Computed values

DFT (PBEsol) predicts that monoclinic Nb1 Se5 Ta1 [Pm] has a volume of 28.0 Å^3/atom.

DFT-LDA predicts that tetragonal Mg1 O6 Sr2 W1 [I4/m] (-1% uniaxial strain along [001]) has a volume of 11.9 Å^3/atom.

DFT (PBEsol) gives rhombohedral S4 Se1 Zn5 [R3m] a volume of 19.8 Å^3/atom.

DFT-LDA gives cubic P4 Si3 [I-43d] a volume of 17.7 Å^3/atom.

DFT (PBE) gives Li6Hf2O7 [C2/c] (+3% biaxial strain in the (001) plane) a volume of 10.9 Å^3/atom.

DFT (PBEsol) predicts that trigonal Al1 N2 Sc1 [P3m1] has a volume of 9.7 Å^3/atom.

DFT (PBE) gives tetragonal Ge1 S4 Sb1 Y1 [I-4m2] a volume of 23.5 Å^3/atom.

DFT (PBEsol) predicts that trigonal Co1 Ni2 Si6 [P-3m1] (-1.5% biaxial strain in the (0001) plane) has a volume of 12.5 Å^3/atom.